Computed values

Task: estimate the r2SCAN meta-GGA result for Li5CuP2O8 (Pm, monoclinic).
Answer: hole mass (at 5° from the normal to the bc plane) 3.4 m_e, hole mass (along b) 5.5 m_e and hole mass (at 5° from c) 43 m_e

Q: What does r2SCAN meta-GGA give for In2TiMg5 (Amm2, orthorhombic)?
A: The magnetic moment is 0.0 μB/atom.